{"compound": "ZrNb3Al2C2", "space_group": "P3m1", "system": "P substituting for C (next to 3 Nb and 3 Zr), 1 in 8", "method": "PET-OMat-S (machine-learned potential)", "substitution energy [eV]": 1.02}
{"compound": "2H-S₂Sn", "space_group": "P3̄m1", "system": "As_S, 1-in-18 replacement", "method": "r2SCAN+D3(BJ)", "substitution energy [eV]": 2.31}
{"compound": "Sn6GeSi5", "space_group": "Pm", "system": "Al substituting for Si (site 3 of 5), 1 in 10", "method": "r2SCAN", "substitution energy [eV]": -0.06}
{"compound": "NbAu2", "space_group": "P6/mmm", "system": "Pb substituting for Au, 1 in 18", "method": "PBEsol", "remark": "doubtful", "substitution energy [eV]": 2.19}
{"compound": "TaTe₄", "space_group": "C2/c", "system": "Re_Ta, 1-in-6 replacement", "method": "LDA", "remark": "doubtful: it includes the strain energy of another functional's geometry", "substitution energy [eV]": 2.10}
{"compound": "Heusler AlCu₂Ti", "system": "Pd_Cu, 1-in-16 replacement", "method": "r2SCAN", "remark": "doubtful", "substitution energy [eV]": -1.08}
{"compound": "S₂Ta", "space_group": "R3̄m", "system": "Ag_Ta, 1-in-8 replacement", "method": "MACE-MPA-0 (machine-learned potential)", "remark": "doubtful: it includes the strain energy of another functional's geometry", "substitution energy [eV]": 3.92}
{"compound": "AuY₃Zn₂", "space_group": "P3̄m1", "system": "Cd_Au, 1-in-6 replacement", "method": "PET-OMat-S (machine-learned potential)", "substitution energy [eV]": 1.22}
{"compound": "Ge₈S₃Te₅", "space_group": "Pm", "system": "Se_Te (site 1 of 5), 1-in-10 replacement", "method": "r2SCAN", "remark": "doubtful: it includes the strain energy of another functional's geometry", "substitution energy [eV]": -0.22}
{"compound": "AlNbO₆Ti", "space_group": "Cc", "system": "Ge_Al, 1-in-4 replacement", "method": "HSE06", "substitution energy [eV]": 4.22}
{"compound": "Au₂BiIn", "space_group": "Pmmn", "system": "Cd_In, 1-in-8 replacement", "method": "r2SCAN+SOC", "remark": "doubtful: it includes the strain energy of another functional's geometry", "substitution energy [eV]": 0.24}
{"compound": "Cu₃KNa₂P₂", "space_group": "R3̄m", "system": "Ag_Cu, 1-in-12 replacement", "method": "r2SCAN", "substitution energy [eV]": 0.22}
{"compound": "FePd₇", "space_group": "Fm3̄m", "system": "Ru_Fe, 1-in-4 replacement", "method": "LDA", "remark": "doubtful", "substitution energy [eV]": 1.07}
{"compound": "monoclinic CdH₂O₂", "system": "Ga_Cd, 1-in-6 replacement", "method": "r2SCAN+D3(BJ)-ATM", "remark": "doubtful: it includes the strain energy of another functional's geometry", "substitution energy [eV]": -0.10}
{"compound": "NiRuScZn", "space_group": "F4̄3m", "system": "Nb_Sc, 1-in-8 replacement", "method": "PBEsol", "substitution energy [eV]": -0.12}
{"compound": "AlNi₂Ti", "space_group": "Fm3̄m", "system": "Pb_Al, 1-in-8 replacement", "method": "SevenNet-l3i5 (machine-learned potential)", "substitution energy [eV]": 2.02}